## TmN in Fm-3m, (110) surface, ending in half a plane of TmN over TmN, from the bulk band edges
r2SCAN results
remark: 4f levels left out
valence band maximum below the vacuum level: 3.5 eV

## skutterudite Co2Ge3S3 (01-12) surface, outermost layer a half-occupied layer of S, subsurface Ge2S2, from the bulk band edges
r2SCAN results
valence band maximum below the vacuum level: 4.9 eV

## Ba4WN4Cl2 (101) surface in P21/m, outermost layer Cl (out of BaCl), subsurface a half-occupied layer of Ba, Ba (out of BaCl) and BaN2Cl, from the bulk band edges
HSE06 results
valence band maximum below the vacuum level: 3.9 eV

## Ba2P2TeO9 in P-1, (011) surface, ending in O over O and Te, from the bulk band edges
HSE06 results
valence band maximum below the vacuum level: 7.4 eV

## KTb2CuS4 (100) surface in Cmcm, outermost layer KTb2CuS4, subsurface KTb2CuS4, from the bulk band edges
HSE06 results
remark: 4f levels left out
valence band maximum below the vacuum level: 5.1 eV

## AgGaSeS (110) surface in Cc, outermost layer Ag, subsurface Se, from the bulk band edges
HSE06 results
valence band maximum below the vacuum level: 6.1 eV

## BaB2S4 (10-14) surface in R-3c, outermost layer S, subsurface Ba, from the bulk band edges
r2SCAN+rVV10 results
valence band maximum below the vacuum level: 6.3 eV

## LiSrSb (100) surface in Pnma, outermost layer a half-occupied layer of Sr, subsurface Li, Sb, Sb, Li, 2 Sr and Li, from the bulk band edges
HSE06 results
remark: The ionisation energy lies outside the usual range, so it may be wrong
valence band maximum below the vacuum level: 1.8 eV

## C17H9Cl2NO3Pb (10-1) surface in P-1, outermost layer HCl (out of C2OH2Cl), subsurface H (out of CH2), CH (out of CH2), C2OH (out of C2OH2Cl) and C, from the bulk band edges
r2SCAN+rVV10 results
valence band maximum below the vacuum level: 6.3 eV

## Sr2Pt3O8 (0001) surface in R-3m, outermost layer Sr, subsurface 3 O, from the bulk band edges
HSE06 results
valence band maximum below the vacuum level: 3.0 eV

## Pd3(AsO4)2 (11-1) surface in P-1, outermost layer O, subsurface O and As, from the bulk band edges
HSE06 results
valence band maximum below the vacuum level: 7.2 eV

## rubidium cadmium tribromide (RbCdBr3) in Pnma, (001) face, outermost layer Br, subsurface Cd, from the bulk band edges
r2SCAN+rVV10 results
valence band maximum below the vacuum level: 7.3 eV

## BaAu2(SO4)4 (10-1) surface in C2/m, outermost layer 2 O, subsurface 2 O and S2O2, from the bulk band edges
HSE06 results
valence band maximum below the vacuum level: 9.3 eV

## NaCl-type caesium fluoride (210) surface, outermost layer CsF, subsurface CsF, from the bulk band edges
r2SCAN results
valence band maximum below the vacuum level: 5.8 eV

## ZnAlON (010) surface in Pmc21, outermost layer Zn, subsurface N, from the bulk band edges
HSE06 results
valence band maximum below the vacuum level: 6.7 eV

## Tl2Pb(SeO4)2 (0001) surface in R-3m, outermost layer Tl, subsurface 3 O, from the bulk band edges
HSE06 results
valence band maximum below the vacuum level: 6.5 eV

## CdSiN2 (110) surface in Pna21, outermost layer CdN, subsurface Cd, from the bulk band edges
r2SCAN results
valence band maximum below the vacuum level: 5.0 eV

## KHgSbS3 (111) surface in C2/c, outermost layer S, subsurface Hg, from the bulk band edges
HSE06 results
valence band maximum below the vacuum level: 5.2 eV

## LaY7O12 (011) surface in C2/c, outermost layer 3 O, subsurface 6 O, from the bulk band edges
r2SCAN results
valence band maximum below the vacuum level: 6.0 eV

## BiGa2S4 (101) surface in P4/nnc, outermost layer a half-occupied layer of S, subsurface a half-occupied layer of Ga, a half-occupied layer of S, S, Ga, S and Bi, from the bulk band edges
HSE06 results
valence band maximum below the vacuum level: 6.8 eV

## Y2SiO4S in Pbcm, (011) surface, ending in O over S, from the bulk band edges
HSE06 results
valence band maximum below the vacuum level: 5.2 eV

## RuPS (010) surface in P21/c, outermost layer PS, subsurface 2 Ru, from the bulk band edges
r2SCAN results
valence band maximum below the vacuum level: 5.4 eV

## MgFeSi2O6 (110) surface in C2/c, outermost layer O, subsurface Fe, from the bulk band edges
HSE06 results
valence band maximum below the vacuum level: 6.0 eV

## tellurium(IV) oxide (TeO2) in Pmc21, (110) face, outermost layer O, subsurface TeO, from the bulk band edges
r2SCAN+rVV10 results
valence band maximum below the vacuum level: 7.2 eV

## Cd2SnGeP4 (110) surface in I-4, outermost layer CdGeP2, subsurface P, from the bulk band edges
r2SCAN results
valence band maximum below the vacuum level: 5.4 eV

## GaAl7O12 in R-3, (0001) surface, ending in GaAl3 over 12 O, from the bulk band edges
HSE06 results
valence band maximum below the vacuum level: 7.5 eV

## Cu10Hg3Zn2Sn5S20 (20-1) surface in C2, outermost layer S, subsurface Zn, from the bulk band edges
HSE06 results
valence band maximum below the vacuum level: 6.0 eV

## Tl2Sn2S3 (100) surface in C2/c, outermost layer S, subsurface TlSn, from the bulk band edges
r2SCAN+rVV10 results
valence band maximum below the vacuum level: 4.7 eV

## Ca2BiO4 in Fd-3m, (111) surface, ending in 2.5 O (out of 4 O) over 3 Ca, from the bulk band edges
r2SCAN results
valence band maximum below the vacuum level: 6.2 eV

## Li4Ca2MgSi2N6 (20-1) surface in C2/m, outermost layer Li2Si, subsurface 2 N, from the bulk band edges
HSE06 results
valence band maximum below the vacuum level: 3.8 eV

## Ge5Te4S in Imm2, (010) surface, ending in Te over Ge, from the bulk band edges
r2SCAN+rVV10 results
valence band maximum below the vacuum level: 4.4 eV

## KVP2S7 (021) surface in C2, outermost layer S, subsurface S and V, from the bulk band edges
HSE06 results
valence band maximum below the vacuum level: 6.8 eV